- zinc-blende ZnSe in F-43m, Li on Zn's site next to a vacancy of Se, charge -1, C3v symmetry: PBEsol at r²SCAN's lattice (remark: the structure may be metastable in r2SCAN) mean bond length d_Li–Se from the defect Li to its 3 nearest Se atoms (64-atom host supercell, 1×1×1 k-mesh) 2.488 angstrom